Computed values

At the PBEsol+DMFT level, NiPtTe$_{10}$ in C2/m shows a maximum dynamically screened moment of a d shell in the paramagnetic state of 0.110 μB, a maximum equal-time d-shell moment of 1.020 μB and a quasiparticle mass enhancement 1/Z of 1.066.
According to PBEsol+DMFT, BaRh$_{2}$Ge$_{2}$ in I4/mmm has a maximum dynamically screened moment of a d shell in the paramagnetic state of 0.019 μB and a maximum equal-time d-shell moment of 1.169 μB.
According to PBEsol+DMFT, the (100) surface plane of BaNiZnAs$_{2}$ in I$\bar{4}$m2 (6.1 Å film) has a maximum dynamically screened moment of a d shell in the paramagnetic state of 0.421 μB, a maximum equal-time d-shell moment of 1.001 μB and a quasiparticle mass enhancement 1/Z of 1.560.
According to PBEsol+DMFT, a neutral Ni vacancy (site 2 of 3) in MgNi2O4 in C2/m (28-atom cell) has a maximum dynamically screened moment of a d shell in the paramagnetic state of 1.740 μB and a maximum equal-time d-shell moment of 1.817 μB.
At the PBEsol+DMFT level, a (101) slab of TaAu (about 12 Å thick ({111} on the underlying cubic axes), with Nb for the outermost Ta) shows a maximum dynamically screened moment of a d shell in the paramagnetic state of 0.227 μB, a maximum equal-time d-shell moment of 1.815 μB and a quasiparticle mass enhancement 1/Z of 1.087.
According to PBEsol+DMFT, scheelite LuNbO4 in I41/a has a maximum dynamically screened moment of a d shell in the paramagnetic state of 0.000 μB and a maximum equal-time d-shell moment of 1.379 μB.
At the PBEsol+DMFT level, Rb$_{2}$VF$_{5}$ in Immm shows a maximum dynamically screened moment of a d shell in the paramagnetic state of 1.962 μB and a maximum equal-time d-shell moment of 2.079 μB.
According to PBEsol+DMFT, neutral bismuth on the tellurium site (site 3 of 4) in MnBi$_{2}$Te$_{4}$ in P$\bar{1}$ (28-atom cell) (remark: not the ground state) has a maximum dynamically screened moment of a d shell in the paramagnetic state of 4.782 μB and a maximum equal-time d-shell moment of 4.806 μB.
At the PBEsol+DMFT level, a neutral aluminum vacancy (site 1 of 2) in VFe$_{4}$Al$_{3}$ in P4/mmm (32-atom cell) shows a maximum dynamically screened moment of a d shell in the paramagnetic state of 1.051 μB and a maximum equal-time d-shell moment of 1.942 μB.
At the PBEsol+DMFT level, LaNiBi in F$\bar{4}$3m shows a maximum dynamically screened moment of a d shell in the paramagnetic state of 0.016 μB and a maximum equal-time d-shell moment of 0.956 μB.
At the PBEsol+DMFT level, NbV2S6 in Cm shows a maximum dynamically screened moment of a d shell in the paramagnetic state of 0.598 μB, a maximum equal-time d-shell moment of 1.846 μB and a quasiparticle mass enhancement 1/Z of 1.503.
According to PBEsol+DMFT, CoFe$_{3}$Ni$_{8}$ in Fmmm has a maximum dynamically screened moment of a d shell in the paramagnetic state of 2.432 μB and a maximum equal-time d-shell moment of 2.695 μB.
According to PBEsol+DMFT, indium at the thallium position in TlPdF$_{3}$ in Pm$\bar{3}$m (1 in 8) has a maximum dynamically screened moment of a d shell in the paramagnetic state of 1.821 μB and a maximum equal-time d-shell moment of 1.866 μB.
At the PBEsol+DMFT level, Pt substituting for Ni in NiAlS2 in I-42d (10% Pt) shows a maximum dynamically screened moment of a d shell in the paramagnetic state of 0.937 μB and a maximum equal-time d-shell moment of 1.044 μB.
At the PBEsol+DMFT level, Y4NiPd3As4 in Pm shows a maximum dynamically screened moment of a d shell in the paramagnetic state of 0.030 μB, a maximum equal-time d-shell moment of 0.969 μB and a quasiparticle mass enhancement 1/Z of 1.073.
At the PBEsol+DMFT level, copper at the magnesium position in antiperovskite MgCo$_{3}$C (25% Cu) shows a maximum dynamically screened moment of a d shell in the paramagnetic state of 0.405 μB and a maximum equal-time d-shell moment of 1.445 μB.
According to PBEsol+DMFT, Cd substituting for Zn in Co3ZnC in Pm-3m (25% Cd) has a maximum dynamically screened moment of a d shell in the paramagnetic state of 0.393 μB and a maximum equal-time d-shell moment of 1.444 μB.
According to PBEsol+DMFT, the (100) surface plane of TiVAs in P4/nmm (7.1 Å film) has a maximum dynamically screened moment of a d shell in the paramagnetic state of 0.568 μB, a maximum equal-time d-shell moment of 2.038 μB and a quasiparticle mass enhancement 1/Z of 1.337.
According to PBEsol+DMFT, LiNi$_{2}$IO$_{6}$ in R3 has a maximum dynamically screened moment of a d shell in the paramagnetic state of 1.882 μB and a maximum equal-time d-shell moment of 1.918 μB.
According to PBEsol+DMFT, TiC in P63/mmc has a maximum dynamically screened moment of a d shell in the paramagnetic state of 0.000 μB, a maximum equal-time d-shell moment of 1.466 μB and a quasiparticle mass enhancement 1/Z of 1.057.
At the PBEsol+DMFT level, nickel at the indium position in B1 indium arsenide (1 in 16) shows a maximum dynamically screened moment of a d shell in the paramagnetic state of 0.045 μB and a maximum equal-time d-shell moment of 1.033 μB.
According to PBEsol+DMFT, titanium at the scandium position in ScAg$_{2}$CoF$_{7}$ in Imma (1 in 4) (remark: not the ground state) has a maximum dynamically screened moment of a d shell in the paramagnetic state of 2.924 μB and a maximum equal-time d-shell moment of 2.937 μB.
At the PBEsol+DMFT level, Co$_{3}$GaAl$_{2}$Zn in C2/m shows a maximum dynamically screened moment of a d shell in the paramagnetic state of 0.226 μB, a maximum equal-time d-shell moment of 1.332 μB and a quasiparticle mass enhancement 1/Z of 1.477.
According to PBEsol+DMFT, iron at the platinum position in VPt$_{3}$ in Pm$\bar{3}$m (1 in 24) has a maximum dynamically screened moment of a d shell in the paramagnetic state of 2.116 μB and a maximum equal-time d-shell moment of 2.537 μB.
At the PBEsol+DMFT level, Se substituting for Cl in KAgRuCl6 in P312 (16.7% Se) shows a maximum dynamically screened moment of a d shell in the paramagnetic state of 0.646 μB and a maximum equal-time d-shell moment of 1.527 μB.
According to PBEsol+DMFT, Pd substituting for Au (next to 10 Au and 2 Cr) in CrAu8 in I4/mmm (1 in 24) has a maximum dynamically screened moment of a d shell in the paramagnetic state of 4.478 μB and a maximum equal-time d-shell moment of 4.540 μB.
According to PBEsol+DMFT, the (001) surface plane of Rh$_{2}$WO$_{6}$ in P4$_{2}$/mnm (9.0 Å film) has a maximum dynamically screened moment of a d shell in the paramagnetic state of 0.041 μB and a maximum equal-time d-shell moment of 1.080 μB.
At the PBEsol+DMFT level, La$_{2}$FeO$_{4}$ in I4/mmm shows a maximum dynamically screened moment of a d shell in the paramagnetic state of 3.583 μB and a maximum equal-time d-shell moment of 3.652 μB.
According to PBEsol+DMFT, a neutral rubidium vacancy (11-fold site) in Rb$_{4}$CuSi$_{2}$O$_{7}$ in P$\bar{1}$ (28-atom cell) has a maximum dynamically screened moment of a d shell in the paramagnetic state of 0.637 μB and a maximum equal-time d-shell moment of 0.817 μB.
According to PBEsol+DMFT, BaCdCu$_{4}$O$_{6}$ in C2/m has a maximum dynamically screened moment of a d shell in the paramagnetic state of 0.793 μB and a maximum equal-time d-shell moment of 0.921 μB.
According to PBEsol+DMFT, Rb$_{2}$VAs$_{2}$ in Ibam has a maximum dynamically screened moment of a d shell in the paramagnetic state of 1.051 μB and a maximum equal-time d-shell moment of 2.048 μB.
At the PBEsol+DMFT level, neutral aluminum on the iron site (13-fold site) in Fe$_{6}$Al$_{2}$B in P$\bar{6}$2m (27-atom cell) shows a maximum dynamically screened moment of a d shell in the paramagnetic state of 1.826 μB and a maximum equal-time d-shell moment of 2.296 μB.